Formula  Space group  Case  Theory  Remark  Result
S2Se4Zr3  No. 12  -  DFT (r2SCAN)  -  formation energy -1.65 eV per atom
Sr3V2H2O5  Immm  -  r2SCAN linear response  -  magnon bandwidth by linear response 169 meV
Ba2AgBSe4  I-42m  -  DFT-PBE  -  formation energy -0.96 eV per atom
BBeNTi  No. 164  -  DFT (r2SCAN)  -  shear modulus 216 GPa; Young's modulus 502 GPa
BeBr4Li4Te  No. 156  -  DFT (r2SCAN)  -  density 3.29 g/cm³; cohesive energy 3.22 eV/atom
Ba2La3Sb3As  P63/mcm  -  DFT (r2SCAN)  the magnetic order is undecided  net magnetic moment 0.08 μB per atom
Ge3LaRu4W  No. 123  -  DFT (r2SCAN)  -  bulk modulus 172 GPa
Cu2NaP  No. 63  -  DFT-PBEsol  -  theoretical band gap 0.00 eV
CoTa2  No. 140  -  DFT (r2SCAN)  -  bulk modulus 237 GPa
AsBe3Ca3P3  No. 186  -  hybrid DFT (HSE06)  -  theoretical band gap 0.00 eV
H13Li5Ni2  No. 156  -  DFT (r2SCAN)  -  net magnetic moment 0.00 μB per atom
β-tricalcium dinitride  -  -  r2SCAN, quasi-harmonic to first order  -  mean linear thermal expansion at 300 K by r2SCAN 9.6 10⁻⁶/K; mean linear thermal expansion from 300 to 1000 K by r2SCAN 10.9 10⁻⁶/K; mean Grüneisen parameter at 300 K by r2SCAN 1.10
perovskite sodium iron trifluoride  -  -  r2SCAN+rVV10  -  theoretical least direct gap 1.33 eV
MnPSc  No. 186  -  DFT (r2SCAN)  -  volume 15.7 Å³ per atom
Be4CrFe  No. 216  NSP calculation  DFT (r2SCAN)  -  bulk modulus 194 GPa
F3KTi  No. 167  -  r2SCAN+U  -  formation energy -3.21 eV per atom
Ge2Li4N6Sr3  No. 12  -  DFT-PBE  -  formation energy -0.57 eV per atom
Fe4Li5Na3O12  No. 5  -  r2SCAN+U  -  theoretical least direct gap 1.53 eV
wolframite indium orthotantalate  -  -  r2SCAN+U  -  density 8.23 g/cm³; energy above competing phases -58 meV/atom
LaScF6  C2  -  DFT (r2SCAN)  -  formation energy -4.30 eV per atom
Ba3BiBr3O3  No. 160  -  HSEsol  -  volume 27.7 Å³ per atom
Ga3Ti4  No. 191  -  DFT (r2SCAN)  -  density 6.11 g/cm³; energy above competing phases 31 meV/atom; cohesive energy 4.38 eV/atom; states at Fermi level 0.38 per eV per atom
MnFeF6  C2/m  -  r2SCAN+U  -  net magnetic moment 0.50 μB per atom
NiIrF7  Imma  -  r2SCAN+U  -  formation energy -1.87 eV per atom